When the TiSi2 (010) (Cmcm)/cubic Na2Te (111) contact is calculated with r2SCAN+rVV10 with HSE06 band edges (remark: this method failed a lab check: a barrier's change between two metals on one substrate), the barrier height ΦBn is 0.650 eV and the barrier height ΦBp is 2.07 eV.

We ran r2SCAN+rVV10 with HSE06 band edges on the cubic Cu (110)/rhombohedral ZnSnF6 (01-12) contact (remark: this method failed a lab check: a barrier's change between two metals on one substrate) and found that its barrier height ΦBn is 0.151 eV and its barrier height ΦBp is 6.17 eV.

We ran r2SCAN+rVV10 with HSE06 band edges on the cubic NiSi2 (110)/cubic GaP (110) contact (remark: this method failed a lab check: a barrier's change between two metals on one substrate) and found that its barrier height ΦBn is 1.05 eV and its barrier height ΦBp is 1.16 eV.

We ran r2SCAN+rVV10 with HSE06 band edges on the tetragonal YSi2 (001)/cubic TiCoSb (110) contact (remark: this method failed a lab check: a barrier's change between two metals on one substrate) and found that its barrier height ΦBn is 0.635 eV and its barrier height ΦBp is 0.765 eV.

When the orthorhombic PtGe2 (101)/cubic C (100) contact, lattice match 3 is calculated with r2SCAN+rVV10 with HSE06 band edges (remark: this method failed a lab check: a barrier's change between two metals on one substrate), the barrier height ΦBn is 4.47 eV and the barrier height ΦBp is 0.838 eV.

When Ge (111) with an ErAs overlayer is calculated with r2SCAN with HSE06 band edges (remark: this method failed a lab check: a barrier's change between two nitrides or other such compounds on Si or Ge; 4f levels left out), the barrier height ΦBn is 0.0153 eV and the barrier height ΦBp is 0.637 eV.

When Fd-3m LiGa(110) on Fm-3m LiI(100) is calculated with r2SCAN+rVV10 with HSE06 band edges (remark: this method failed a lab check: a barrier's change between two metals on one substrate), the barrier height ΦBn is 2.04 eV and the barrier height ΦBp is 2.93 eV.

When the cubic LuS (100)/cubic SrO (100) contact, lattice match 2 is calculated with r2SCAN+rVV10 with HSE06 band edges (remark: this method failed a lab check: a barrier's change between two metals on one substrate), the barrier height ΦBn is 0.895 eV and the barrier height ΦBp is 3.88 eV.

We ran r2SCAN+rVV10 with HSE06 band edges on the hexagonal Be (10-10)/orthorhombic Mg2SiO4 (100) contact (remark: this method failed a lab check: a barrier's change between two metals on one substrate) and found that its barrier height ΦBn is 2.92 eV and its barrier height ΦBp is 3.87 eV.

When the cubic ScSb (100)/cubic NaBr (100) contact is calculated with r2SCAN+rVV10 with HSE06 band edges (remark: this method failed a lab check: a barrier's change between two metals on one substrate), the barrier height ΦBn is 1.23 eV and the barrier height ΦBp is 4.11 eV.

We ran r2SCAN with HSE06 band edges on Pd2Si on AlAs(110) (remark: this method failed a lab check: a barrier's change between two contacts on one III–V crystal; this method failed a lab check: a barrier's change between two nitrides or other such compounds on Si or Ge) and found that its barrier height ΦBn is 1.03 eV and its barrier height ΦBp is 0.967 eV.

When the Au (111)/single-layer SnSe contact is calculated with r2SCAN+rVV10 with HSE06 band edges (remark: this method failed a lab check: a barrier's change between two contacts, against spectra), the barrier height ΦBn is 1.06 eV and the barrier height ΦBp is 0.482 eV.

We ran r2SCAN+rVV10 with HSE06 band edges on the TiN (100)/single-layer WSi2N4 contact (remark: this method failed a lab check: a barrier's change between two contacts, against spectra) and found that its barrier height ΦBn is 0.0649 eV and its barrier height ΦBp is 2.63 eV.

When the cubic Au (110)/cubic CaS (100) contact, lattice match 2 is calculated with r2SCAN+rVV10 with HSE06 band edges (remark: this method failed a lab check: a barrier's change between two metals on one substrate), the barrier height ΦBn is 1.30 eV and the barrier height ΦBp is 2.09 eV.

When the Pt (111)/single-layer GaS contact is calculated with r2SCAN+rVV10 with HSE06 band edges (remark: this method failed a lab check: a barrier's change between two contacts, against spectra), the barrier height ΦBn is 1.10 eV and the barrier height ΦBp is 2.17 eV.

We ran r2SCAN+rVV10 with HSE06 band edges on Fm-3m Al(111) on P63/mmc MoS2(0001) (remark: this method failed a lab check: a barrier's change between two metals on one substrate) and found that its barrier height ΦBn is 0.475 eV and its barrier height ΦBp is 0.971 eV. When Al on MoS2 is measured, the Schottky barrier for electrons is 50 meV, or 0.05 eV (monolayer, approximate, transistor contact).

When Im-3m V(110) on F-43m GaSb(110) is calculated with r2SCAN+rVV10 with HSE06 band edges (remark: this method failed a lab check: a barrier's change between two metals on one substrate), the barrier height ΦBn is 0.262 eV and the barrier height ΦBp is 0.352 eV.

When the rhombohedral HgIn (10-14)/hexagonal GaN (10-10) contact is calculated with r2SCAN+rVV10 with HSE06 band edges (remark: this method failed a lab check: a barrier's change between two metals on one substrate), the barrier height ΦBn is 1.22 eV and the barrier height ΦBp is 1.98 eV.

We ran r2SCAN+rVV10 with HSE06 band edges on the cubic PrCd (110)/cubic KF (100) contact, lattice match 2 (remark: this method failed a lab check: a barrier's change between two metals on one substrate; 4f levels left out) and found that its barrier height ΦBn is 0.981 eV and its barrier height ΦBp is 7.42 eV.

When P21/m HfTe3(001) on P42/mnm SnO2(100) is calculated with r2SCAN+rVV10 with HSE06 band edges (remark: this method failed a lab check: a barrier's change between two metals on one substrate), the barrier height ΦBn is -0.222 eV and the barrier height ΦBp is 3.07 eV.

We ran r2SCAN+rVV10 with HSE06 band edges on the cubic Ir (111)/trigonal SiO2 (10-10) contact (remark: this method failed a lab check: a barrier's change between two metals on one substrate) and found that its barrier height ΦBn is 4.31 eV and its barrier height ΦBp is 3.55 eV.

We ran r2SCAN with hybrid band edges on amorphous Si0.6Y0.4O1.54N0.17 on 4H-SiC (remark: a learned potential made the glass; this method failed a lab check: barrier for electrons) and found that its electron injection barrier is 1.61 eV.

We ran r2SCAN with HSE06 band edges on Rh on ZnTe(001) (remark: this method failed a lab check: a barrier's change between two contacts on one III–V crystal; this method failed a lab check: a barrier's change between two nitrides or other such compounds on Si or Ge) and found that its barrier height ΦBn is 1.41 eV and its barrier height ΦBp is 0.553 eV.

When the Cu (100)/single-layer antimonene contact is calculated with r2SCAN+rVV10 with HSE06 band edges (remark: this method failed a lab check: a barrier's change between two contacts, against spectra), the barrier height ΦBn is 0.759 eV and the barrier height ΦBp is 0.710 eV.

When InAs (110) with a Ta overlayer is calculated with r2SCAN with HSE06 band edges (remark: this method failed a lab check: a barrier's change between two contacts on one III–V crystal; this method failed a lab check: a barrier's change between two nitrides or other such compounds on Si or Ge), the barrier height ΦBn is -0.235 eV and the barrier height ΦBp is 0.484 eV.

We ran r2SCAN with HSE06 band edges on BeTe (110) with a Ti overlayer (remark: this method failed a lab check: a barrier's change between two contacts on one III–V crystal; this method failed a lab check: a barrier's change between two nitrides or other such compounds on Si or Ge) and found that its barrier height ΦBn is 1.36 eV and its barrier height ΦBp is 1.05 eV.

We ran r2SCAN with HSE06 band edges on Eu on GaP(001) (remark: this method failed a lab check: a barrier's change between two contacts on one III–V crystal; this method failed a lab check: a barrier's change between two nitrides or other such compounds on Si or Ge) and found that its barrier height ΦBn is 0.944 eV and its barrier height ΦBp is 1.29 eV.

We ran r2SCAN+rVV10 with HSE06 band edges on the Pt (111)/single-layer α-In2Se3 (tetrahedral In down) contact (remark: this method failed a lab check: a barrier's change between two contacts, against spectra) and found that its barrier height ΦBn is 0.644 eV and its barrier height ΦBp is 0.893 eV.

We ran r2SCAN+rVV10 with HSE06 band edges on the cubic Pd (111)/cubic K2Te (111) contact (remark: this method failed a lab check: a barrier's change between two metals on one substrate) and found that its barrier height ΦBn is 0.539 eV and its barrier height ΦBp is 2.24 eV.

We ran r2SCAN+rVV10 with HSE06 band edges on the cubic ErAs (100)/orthorhombic FeP2 (101) contact (remark: this method failed a lab check: a barrier's change between two metals on one substrate; 4f levels left out) and found that its barrier height ΦBn is 0.520 eV and its barrier height ΦBp is 1.09 eV.

We ran r2SCAN with HSE06 band edges on CoSi on Cd2SeTe(110) (remark: this method failed a lab check: a barrier's change between two contacts on one III–V crystal; this method failed a lab check: a barrier's change between two nitrides or other such compounds on Si or Ge) and found that its barrier height ΦBn is -0.297 eV and its barrier height ΦBp is 1.39 eV.

When the Tl (0001)/single-layer Sb2Te3 contact is calculated with r2SCAN+rVV10 with HSE06 band edges (remark: this method failed a lab check: a barrier's change between two contacts, against spectra), the barrier height ΦBn is -0.329 eV and the barrier height ΦBp is 1.06 eV.